We ran transition-state theory on optB88-vdW//r2SCAN+rVV10 on (2,4-dimethylpentadienyl)(ethylcyclopentadienyl)ruthenium adsorbed on a full inhibitor layer of bis(dimethylamino)dimethylsilane (bound by SiMe2(NMe2)2 + H* → SiC4H12N* + C2H7N; 0.7 per nm²) on methyl-terminated amorphous SiO2 with residual OH (2.8 Si-CH3 and 1.4 OH per nm²), a model of SiOCH (1.45 nm² cell) (remark: not checked against measurements; one patch of a glass that a learned potential made; the slab may have a lower form; with estimated vibrations) and found that its Arrhenius activation energy E_a,des for desorption of the intact molecule, T = 250 °C is 0.86 eV, its log10[k_des,mol (s⁻¹)] at 150 °C is 8.6, its log10[k_des,mol (s⁻¹)] at 250 °C is 10.6 and its log10[k_des,mol (s⁻¹)] at 350 °C is 11.9.

We ran transition-state theory on rev-vdW-DF2//r2SCAN+rVV10 on H2O adsorbed on a full inhibitor layer of chlorotrimethylsilane (bound by SiMe3Cl → SiC3H9* + Cl*; 2.0 per nm²) on pristine W(110) (1.48 nm² cell) (remark: r2SCAN+rVV10 missed its lab check on layers' densities and losses; includes a rearrangement of the surface) and found that its Arrhenius activation energy E_a,des for desorption of the intact molecule, T = 250 °C is 0.41 eV, its log10[k_des,mol (s⁻¹)] at 150 °C is 11.1, its log10[k_des,mol (s⁻¹)] at 250 °C is 12.1, its log10[k_des,mol (s⁻¹)] at 350 °C is 12.7 and its log10[k_des,mol (s⁻¹)] at 450 °C is 13.1.

We ran transition-state theory on ωB97M-V//r2SCAN+rVV10 on bis(ethylcyclopentadienyl)ruthenium adsorbed on a full inhibitor layer of butylphosphonic acid (bound by BuPO3H2 + OH* → PC4H10O3* + H2O; 5.4 per nm²) on OH-terminated amorphous Al2O3 (7.2 OH nm⁻²) (1.11 nm² cell) (remark: not checked against measurements; one patch of a glass that a learned potential made; the reference layer relaxed to a lower form; the slab has a lower form; with estimated vibrations) and found that its Arrhenius activation energy E_a,des for desorption of the intact molecule, T = 250 °C is 0.74 eV, its log10[k_des,mol (s⁻¹)] at 150 °C is 9.4, its log10[k_des,mol (s⁻¹)] at 250 °C is 11.1 and its log10[k_des,mol (s⁻¹)] at 350 °C is 12.2.

We ran transition-state theory on r2SCAN+rVV10 on trichloro(cyclopentadienyl)hafnium adsorbed on a full inhibitor layer of acetic acid (bound by AcOH + NH2* → C2H3O2* + NH3; 4.3 per nm²), less one molecule per cell, on a-Si3N4 surface bearing 4.3 NH2 groups and 4.3 NH groups per nm² (1.16 nm² cell) (remark: not checked against measurements; one patch of a glass that a learned potential made; the slab has a lower form; with estimated vibrations) and found that its Arrhenius activation energy E_a,des for desorption of the intact molecule, T = 250 °C is 1.46 eV, its log10 of the pre-exponential factor for molecular desorption in s⁻¹ at 250 °C is 19.6, its log10[k_des,mol (s⁻¹)] at 150 °C is 2.1, its log10[k_des,mol (s⁻¹)] at 250 °C is 5.4 and its log10[k_des,mol (s⁻¹)] at 350 °C is 7.7.

We ran transition-state theory on rev-vdW-DF2//r2SCAN+rVV10 on bis(ethylcyclopentadienyl)ruthenium adsorbed on a full inhibitor layer of trimethylamine (bound by NMe3 → C3H8N* + ½ H2; 3.2 per nm²), less one molecule per cell, on pristine Ru(0001) (1.57 nm² cell) (remark: not checked against measurements; with estimated vibrations) and found that its Arrhenius activation energy E_a,des for desorption of the intact molecule, T = 250 °C is 0.71 eV, its log10[k_des,mol (s⁻¹)] at 150 °C is 9.8, its log10[k_des,mol (s⁻¹)] at 250 °C is 11.4 and its log10[k_des,mol (s⁻¹)] at 350 °C is 12.5.